{"formula": "wolframite-type NiO4W", "xc": "r2SCAN+U", "shear modulus μ [GPa]": 75, "Young's modulus [GPa]": 196}
{"formula": "CrO2", "sg": "Pbcn, no. 60", "xc": "r2SCAN+U", "shear modulus μ [GPa]": 123, "Young's modulus [GPa]": 314}